DFT results

(010)-oriented Fe₂CoNi surface [#8], slab thickness = 3.8 Å by PBE -> avg. NN distance r_NN 2.353 Å, slab thickness between the outermost nuclei 2.344 Å, shortest interatomic distance d_min 2.240 Å
LiSi₂N₃ [#36] by PET-OMat-S (machine-learned potential) -> heat of formation -1.21 eV atom⁻¹
ordered PbS₀.₅Se₀.₅ [#166] by PBEsol -> volume per atom 26.9 Å3/atom
Zr₃Si₃N₈ [#6] by PBEsol -> average nearest-neighbor distance around Zr (CN = 4) 2.041 Å
GeBi₂Te₄, 2D form, in-plane strain ε_xx = ε_yy = +1% by r²SCAN (remark: doubtful) -> ionization potential 5.41 eV
(001)-oriented B1 CsI surface, slab thickness = 11.5 Å by PBE -> CBM depth below vacuum 1.57 eV [expt.: CsI (Pm-3m): electron affinity = 0.1 eV]
(112̄0)-oriented ordered GaP₀.₅Sb₀.₅ surface [#160], slab thickness = 4.1 Å by PBE -> surface energy per unit area 0.35 J m⁻²
InGa2Al2Sb4As [Cm] by PBE -> mass per unit volume 4.852 g/cm3, avg. NN distance r_NN 2.634 Å, unit cell dimension a 14.56 Å, b lattice parameter 4.390 Å, lattice constant c 10.72 Å, conventional-cell β 119.6 degrees